Compound  Symmetry  System  Functional  Remark  Result  experiment
GaPbIO6  P312, no. 149  -  DFT (PBEsol)  without LO-TO splitting  highest optical phonon frequency at Γ 665 cm^-1  -
CdHg2ZnTeS3  Amm2, no. 38  shear strain of +4.5% between the [010] and [001] directions  B1WC  -  calculated band gap 0.85 eV  -
TaVGa  Imma  -  MACE-MPA-0 (machine-learned potential)  -  formation energy from the elements -0.22 eV atom⁻¹  -
Sr2OIBr  Ima2, no. 46  +1.5% biaxial strain parallel to (100), zero out-of-plane strain  r²SCANh  -  calculated minimum direct energy gap 4.678 eV; strain-induced change in total energy 2.074 meV per atom; ⟨σ_∥⟩ (tension positive) 0.692 GPa  -
zinc-blende strontium oxide  -  -  r2SCAN meta-GGA  -  D_calc 3.952 g/cm3; mean distance to the closest neighbouring atom 2.418 Å; lattice parameter along the a axis 5.584 Å; average Sr-site bond length (4 nearest neighbors) 2.418 Å  SrO (rock-salt, Fm-3m): density = 5.1 g/cm³
ScAgCuAl  F-43m, no. 216  -  PET-MAD-S 1.6 (machine-learned potential)  -  compression modulus 92 GPa  -
In4GaAsSb4  R3m, no. 160  under 3 GPa  HISS  -  cell volume per atom 30.3 A^3/atom  -
Fr4K2IBr5  Cm, no. 8  -  DFT (PBEsol)  doubtful  reciprocal of the direction-averaged inverse hole effective mass 2.344 m_e  -
TaPt2S3Te2Se  Cm  -  r²SCAN+D3(BJ)+SOC  -  average DOS within approximately ±0.4 eV of the Fermi level 0.393 states/eV per atom  -
VCu  P4/nmm, no. 129  under 16 GPa  DFT (PBEsol)  -  cell volume per atom 11.4 A^3/atom  -
Pd5Si  R32, no. 155  -  r²SCAN+SOC  -  average DOS within approximately ±0.2 eV of the Fermi level 0.628 states/eV per atom  -
MgIn2  Cmmm  -  HISS  -  average DOS within approximately ±0.2 eV of the Fermi level 0.349 states/eV per atom  -
LiSrZnF6  P312, no. 149  -  PET-MAD-S 1.6 (machine-learned potential)  without LO-TO splitting  highest optical phonon frequency at Γ 466 cm^-1  -
ordered Sn0.25Si0.75  P-3m1, no. 164  under 1.5 GPa  PET-OMat-S (machine-learned potential)  -  orientation-averaged phonon thermal conductivity at 300 K 37.53 W/mK; basal-plane (⊥ c) lattice thermal conductivity at T = 300 K 42.28 W/mK; lattice thermal conductivity κ_L along c at 300 K 28.01 W/mK; isotopically pure lattice thermal conductivity κ_pure at 300 K, averaged over x, y and z 40.92 W/mK  -
V3Re5  P4/mmm, no. 123  -  DFT (PBEsol)  -  compression modulus 326 GPa  -
InAl3P2Sb2  C2, no. 5  -  HSE06 hybrid DFT  -  calculated minimum direct energy gap 1.885 eV; reciprocal of the direction-averaged inverse hole effective mass 0.262 m_e  -
Cs3RbAg2P2  Pm, no. 6  -  HSE06 hybrid DFT  -  aggregate shear-wave velocity V_S 1.226 km/s; elastic Debye temperature θ_D 125.5 K  -
Ag2Al2STe3  C2, no. 5  -  DFT (PBEsol)  -  electron effective mass 0.13 m_e  -
Y3TiN4  Cmmm  on the lattice of Y3ZrN4  PBEsol+DMFT  -  highest long-lived on-site d-electron moment in the paramagnetic (PM) phase 0.104 μ_B; max. d-shell μ_inst 1.361 μ_B; quasi-particle mass in units of the bare band mass 1.141  -
RbKTl2Cl4  P2/m, no. 10  -  DFT (PBEsol)  doubtful  reciprocal of the direction-averaged inverse hole effective mass 1.623 m_e  -
TaMn4Ru  F-43m, no. 216  biaxial ε_∥ = +1%, (111) plane  r2SCAN meta-GGA  without LO-TO splitting  highest optical phonon frequency at Γ 273 cm^-1  -
silicon tetrabromide  I-42m, no. 121  under 1 GPa  HSE06+D3  -  volumetric change -14.05 %  -
AgScSnO4  I-4, no. 82  -  r2SCAN meta-GGA  -  cell volume per atom 17.9 A^3/atom  -
W2RuAl3  P63/mmc, no. 194  -  r2SCAN meta-GGA  -  phonon resistivity ρ_ph perpendicular to c at T = 300 K 44.65 μΩ·cm; c-axis electron-phonon resistivity at 300 K 25.12 μΩ·cm; EPC constant λ 0.305; electron mean free path at 300 K 5.671 nm  -